DFT results

Task: estimate the r2SCAN+U result for a random alloy of CaV1.75Sc0.25O4 (P21/c).
Answer: mean sizes of spin moments in atomic spheres (V) 1.50 μB